compound	case	functional	remark	Ru 3d5/2 binding energy shift relative to the substrate peak [eV]
bare RuAl(110)	surface Ru atom (bonded to 6 Al and 4 Ru, and to N of the adsorbate; 0.2 Å above the adsorbate-free surface's top heavy atom) beside intact adsorbed MeNH2, coverage 1.00 per nm²	RPBE ΔSCF on r2SCAN+rVV10 geometries	its lab check passed, but had no case like this	0.21